Computed values

symmetric Σ5 [001] tilt grain boundary on the (310) plane of CsCl-type RuAl containing Cl in place of Ru, boundary loaded with 3.55 solute atoms per nm²
functional: r2SCAN
nearest-neighbor Cl-Ru distance (shortest): 2.48 Å
nearest-neighbor Cl-Al distance (shortest): 2.50 Å
nearest-neighbor Cl-Cl distance (shortest): 2.98 Å
net Bader charge of the Cl solute atom: -0.80 e
segregation-induced normal expansion of the grain boundary, relative to the undecorated boundary: 0.23 Å